First-principles data

The (113) facet of ordered W0.5Mo0.5 [Cmmm] was studied in DFT (r2SCAN), where its work function equals 4.20 eV.
CaCuF4 [I4/mcm] was studied in DFT (r2SCAN), where its largest atomic moment equals 0.77 μB, its magnetisation equals 0.00 T and its lead of parallel spins over the best other order equals -2 meV per magnetic atom.
The (01-15) facet of Ca3Sc4O9 [R3] was studied in DFT (r2SCAN), where its surface energy equals 1.37 J/m².
Within DFT (r2SCAN), CdZnPBr [Pna2_1] is found to have an energy of formation of -0.54 eV per atom.